Calculated properties

ordered W0.5Mo0.5PAs (Cm, #8), +2.25% (010) biaxial strain / BLYP / density of states N(E) averaged over approximately EF ± 0.2 eV: 0.175 states/eV per atom
Y4Au3Sb (I4/mmm) / GGA-PBEsol / density of states N(E) averaged over approximately EF ± 0.2 eV: 0.847 states/eV per atom / Hill-averaged shear modulus GH: 16.38 GPa / Hill Young's modulus EH: 46.19 GPa / elastic modulus C11: 118.4 GPa / elastic modulus C12: 64.66 GPa / elastic modulus C13: 72.07 GPa
YLuPt2In4 (Amm2) / r²SCAN / density of states N(E) averaged over approximately EF ± 0.2 eV: 0.361 states/eV per atom
ordered CaAl0.5Ga0.5N (P4mm, #99) / LDA (remark: doubtful: the k-mesh, or the interpolation on it, may be too coarse) / density of states N(E) averaged over approximately EF ± 0.2 eV: 0.145 states/eV per atom
Ta5Nb4 (Fmmm, #69), -1.5% uniaxial deformation along [010] / r²SCAN / density of states N(E) averaged over approximately EF ± 0.2 eV: 1.289 states/eV per atom
2H-TaS2, +0.5% (0001) biaxial strain / HSE06+D3(BJ) / density of states N(E) averaged over approximately EF ± 0.2 eV: 0.613 states/eV per atom / total energy per atom referenced to zero strain: 0.875 meV atom⁻¹ / average in-plane stress (tensile positive): 1.494 GPa
Rb2AlF6 (P-3m1, #164), at 15 GPa / GGA-PBEsol / density of states N(E) averaged over approximately EF ± 0.2 eV: 1.423 states/eV per atom / Hill-averaged shear modulus GH: 23.31 GPa / Hill Young's modulus EH: 64.98 GPa / elastic modulus C11: 140.3 GPa / elastic modulus C12: 86.99 GPa / elastic modulus C13: 82.80 GPa
Heusler FeCo2Ge (Fm-3m), +1% biaxial strain in the (001) plane / mBEEF / density of states N(E) averaged over approximately EF ± 0.2 eV: 0.168 states/eV per atom / average electron speed at the Fermi level: 9.065 10⁵ m/s / near-EF spin polarization: 81.34 % / largest on-site spin moment: 3.085 Bohr magnetons / total energy per atom referenced to zero strain: 1.553 meV atom⁻¹ / average in-plane stress (tensile positive): 2.502 GPa